First-principles data

With DFT (r2SCAN), we obtain for the (001) surface plane of Au₂Pd₃Sn₂ (C2/m) (13.0 Å thin film) a DOS within ~0.2 eV of EF of 0.367 states/eV per atom.

Calculations on K₂HfTeO₆ (Fm3̄m) with hybrid DFT (HSE06) yield a calculated largest energy gap near the Fermi level of 4.367 eV and a calculated energy gap between occupied and unoccupied states of 4.367 eV.